Calculations on the (121) face of K2Sn2Se3 (No. 59) with r2SCAN+rVV10 (remark: perhaps lowered by a distortion) yield an E_surf of 0.21 J m-2. Calculations on the (010) surface of Ag2S (Cmcm) with r²SCAN yield an E_surf of 0.27 J m-2. Calculations on the (111) face of Hf3Mn3C (No. 227) with r²SCAN yield an E_surf of 2.08 J m-2. With r²SCAN, we obtain for the (110) face of L12 NbRh3 an E_surf of 2.75 J m-2. Calculations on the (20-1) face of Ba3Sn4Ge2 (No. 12) with r²SCAN yield an E_surf of 0.54 J m-2. Calculations on the (111) face of Na7VO6 (No. 198) with r²SCAN (remark: may be polar) yield an E_surf of 0.62 J m-2. With r2SCAN+D4, we obtain for the (21-30) face of LiCdBi (No. 186) an E_surf of 0.42 J m-2. With r2SCAN+rVV10, we obtain for the (301) face of CsCu2F6 (No. 141) (remark: perhaps lowered by a distortion) an E_surf of 0.67 J m-2. With r²SCAN, we obtain for the (21-31) surface of Sc3VO6 (R-3) (remark: may be polar) an E_surf of 1.41 J m-2. With r²SCAN, we obtain for the (001) surface of Mo3Mn (P4/mmm) an E_surf of 2.44 J m-2. With r²SCAN, we obtain for the (101) surface of Ba2Co3O6(O2) (I-42m) (remark: may be polar) an E_surf of 0.59 J m-2. Calculations on the (10-10) face of MnFe5 (No. 186) with r²SCAN yield an E_surf of 1.84 J m-2. Calculations on the (100) face of Ti2CrAl5 (No. 123) with r²SCAN yield an E_surf of 1.74 J m-2. With r2SCAN+rVV10, we obtain for the (111) face of LiCuTe (No. 216) an E_surf of 0.37 J m-2. With r²SCAN, we obtain for the (10-11) surface of ScPd4Ga3 (R3) an E_surf of 1.27 J m-2. With r²SCAN, we obtain for the (131) face of Mn2RhIr (No. 65) an E_surf of 2.46 J m-2.